Calculated properties

When free-standing 2H-WSe2 monolayer with Zn at the Se site is calculated with r2SCAN+rVV10 (remark: a lower bound, as the guest's own compounds aren't counted; not checked against measurements), the E_form (neutral, W-rich, hcp Zn reservoir) is 2.89 eV and the E_form (neutral, Se-rich, hcp Zn reservoir) is 3.70 eV.

When Fe on Te's site in free-standing monolayer 2H-MoTe2 is calculated with hybrid DFT (HSE06) (remark: a hybrid suits the metal reservoir poorly; not checked against measurements), the E_f(q=0) relative to bcc Fe and solid Te is 2.65 eV.

When paired Nb_W and Cl_S substitutionals at adjacent sites in free-standing monolayer 2H-WS2 is calculated with rev-vdW-DF2 (remark: not checked against measurements), the formation energy when neutral (from bcc Nb, Cl2 gas, bcc W and α-S) is -0.92 eV.

We ran hybrid DFT (HSE06) on Y on Mo's site beside an adatom of H in free-standing monolayer 2H-MoS2 (remark: the same atoms are lower as another defect; not checked against measurements) and found that its formation energy when neutral (from hcp Y, H2 gas and bcc Mo) is 1.43 eV.

We ran rev-vdW-DF2 on the W_Hf–V_S complex in free-standing monolayer 1T-HfS2 (remark: depends on the cell's size; not checked against measurements) and found that its formation energy when neutral (from bcc W, hcp Hf and α-S) is 6.90 eV.

We ran rev-vdW-DF2 on free-standing 2H-MoSe2 monolayer with La at the Mo site (remark: a lower bound, as the guest's own compounds aren't counted; not checked against measurements) and found that its formation energy when neutral (Mo-rich, with La from double-hcp La) is 1.48 eV and its formation energy when neutral (Se-rich, with La from double-hcp La) is -0.37 eV.

When Zn on In's site beside a vacancy of Se in free-standing monolayer InSe is calculated with rev-vdW-DF2 (remark: not checked against measurements), the formation energy when neutral (from hcp Zn, solid In and solid Se) is 2.37 eV.